DFT results

NaBa2Sr2B3N6 (Fmmm) (on the lattice of NaSr2Pb2B3N6) was studied in r²SCAN, where its directionally averaged hole effective mass (harmonic mean) equals 0.740 m0.
Within PET-MAD-S 1.6 (machine-learned potential), Ge6Se5Te (C2/m) (-1.5% uniaxial strain along [100]) is found to have a strain energy of 0.936 meV/atom and an axial stress under uniaxial loading (tensile positive) of -0.835 GPa.